Computed values

At the RPBE//rev-vdW-DF2 level, the dissociation of adsorbed N<sub>2</sub>O into adsorbed N<sub>2</sub> and O on PF<sub>3</sub>-precovered Rh(111) (3.0 PF<sub>3</sub> per nm²) (surface cell area 1.01 nm²) (remark: not checked against measurements) shows a reaction energy relative to isolated adsorbed species, without coadsorbate interactions of -2.24 eV.
According to RPBE//rev-vdW-DF2, the reaction NH<sub>3</sub>* + I* → NH<sub>2</sub>* + HI* on Al/Cu-terminated θ-CuAl<sub>2</sub>(101) (remark: not checked against measurements) has a reaction energy relative to isolated adsorbed species, without coadsorbate interactions of 1.36 eV.